DFT results

Within r2SCAN, the (110) surface of CoCuInBi [Pmc21] (6.4 Å film) is found to have a calculated band-gap energy of 0.00 eV.

Within r2SCAN, rhombohedral Y-Hf-Ir compound Y₂Hf₂Ir₃ [R-3m] is found to have a calculated band-gap energy of 0.00 eV.

Within PET-OMAD-S (machine-learned potential), the (001) surface of Cu3ZnAl2 [Imma] (18.8 Å film) is found to have a specific surface energy of 0.98 J/m².

monoclinic Ag₂AlBS₄ [C2] was studied in r2SCAN, where its me* equals 0.25 m₀.

Within GW (G0W0 from PBEsol), the Bi_As defect in monoclinic As₄Ca₅P₄ [C2/m] (1/8 substitution) is found to have a calculated max. energy gap near EF of 1.376 eV and a calculated energy gap between occupied and unoccupied states of 1.376 eV.

Within rev-vdW-DF2, monoclinic ordered GeSe₀.₆₂₅S₀.₃₇₅ [Cm] is found to have a mean atomic volume of 25.0 A^3/atom.

Rb substituting for Sr in Ba2SrTeO6 [R-3] (1 in 4) was studied in PBEsol, where its calculated max. energy gap near EF equals 3.321 eV and its calculated energy gap between occupied and unoccupied states equals 0.000 eV.

Within PET-OMat-S (machine-learned potential), monoclinic AlBInP₃ [Cm] is found to have a mean atomic volume of 18.9 A^3/atom.

Within PBEsol, hexagonal Sr-Mg compound SrMg₅ [P6/mmm] is found to have a near-Fermi-level density of states (DOS, window half-width ≈ 0.4 eV) of 0.594 states/eV per atom.

Within HSE06, a neutral Te vacancy (next to 3 Ba, 2 Ca and 1 Y) in Ba2CaYTe4 [P2/m] (32-atom cell, from the pure elements) (remark: doubtful: it includes the strain energy of another functional's geometry) is found to have an E_form of 4.46 eV.

a rhombohedral W-Ni compound W₇Ni₆(10-11) slab [R-3m] (thickness t = 4.1 Å) was studied in HSE06, where its calculated band-gap energy equals 0.00 eV.

Within PBEsol, the V_Zr[0] defect in trigonal HfZr₂B₆ (hafnium zirconium boride) [P-31m] (supercell size: 27 atoms, reference: pure elements) is found to have an E_form of 6.10 eV.